Calculated properties

Au6InSn3 [Cmc21] | PET-OMat-S (machine-learned potential) | enthalpy of formation -0.12 eV atom⁻¹
WVS2Se2 [P1] | v2-sregTM | N(E) within ~0.4 eV of EF 0.525 states/eV per atom
Hf9Zr6PSe20Te9 [P31m] | r2SCAN | N(E) within ~0.4 eV of EF 0.149 states/eV per atom
CoPtNi2Al2 [P4mm] | PBEsol | elastic stiffness constant C13 188.1 GPa | elastic stiffness constant C33 219.5 GPa | elastic stiffness constant C44 144.9 GPa | highest spin magnetic moment among all atomic sites 1.224 μ_B | Poisson's ratio (Hill) 0.341 | vL (polycrystal) 5.449 km/s
Hf3NiSi3 [C2/m], Ge substituting for Si (next to 7 Hf, 1 Ni and 1 Si), 1 in 18 | PBEsol | substitution energy E_sub 0.39 eV
SrSnF6 [R-3m] | mBEEF | V/N 14.2 Å³ per atom
HfZrV4 [F-43m], hafnium-site titanium (Ti_{Hf}), 1 in 4 | PBEsol | substitution energy E_sub 0.20 eV
Mn3Ru3ZnP4 [P-6m2], phosphorus-site selenium (Se_{P}) (9-fold site), 1 in 12 | r²SCAN+rVV10 | substitution energy E_sub 2.22 eV
In6P2As3Sb [P2/m], neutral As vacancy (site 1 of 2), 24-atom cell | PBEsol | N(E) within ~0.4 eV of EF 0.424 states/eV per atom
Zr2TiSi2 [P4/mbm], (100) surface, 13.6 Å film | LDA (remark: doubtful: it includes the strain energy of another functional's geometry) | surface energy σ 2.63 J/m²
MgLa2Y (110) [P4mm], 10.4 Å film | PBEsol | N(E) within ~0.2 eV of EF 1.459 states/eV per atom
Co2Cu2Al [I4/mmm], (001) surface, 14.2 Å film | BEEF-vdW | calculated band gap 0.00 eV
Zr2Ti2CrN5 (110) [I4mm], 8.7 Å film | AM05 (remark: not the ground state; doubtful: it includes the strain energy of another functional's geometry) | surface energy σ 1.32 J/m²
Pb4S2SeTe [P-1], tellurium-site iodine (I_{Te}), 1 in 4 | r2SCAN | substitution energy E_sub 0.19 eV
BeZnSn2As4 (100) [I-42m], 5.8 Å film | PET-MAD-S 1.6 (machine-learned potential) | surface energy σ 0.86 J/m²
UBiTe [P4/nmm] | SevenNet-0 (machine-learned potential) | V/N 29.9 Å³ per atom